DFT results

With rVV10, we obtain for Hf2Sn2Te5S3 (P1) (remark: doubtful: the cell and its end members may not have kept one structure) an E_mix (ref. HfSnS4 and HfSnTe4, both C2/m) of -14.91 meV atom⁻¹.
With rev-vdW-DF2, we obtain for SnHfTe3S (P-1, triclinic) (remark: doubtful: it includes the strain energy of another functional's geometry) an E_mix (ref. HfSnS4 and HfSnTe4, both C2/m) of -3.318 meV atom⁻¹.